{"formula": "tetragonal TmPd₆Sb", "sg": "P4/mmm, No. 123", "xc": "DFT-r2SCAN", "volume [Å³ per atom]": 16.4}
{"formula": "cubic Cs₂MnF₆", "sg": "Fm-3m, No. 225", "xc": "r²SCAN+U", "volume [Å³ per atom]": 19.9}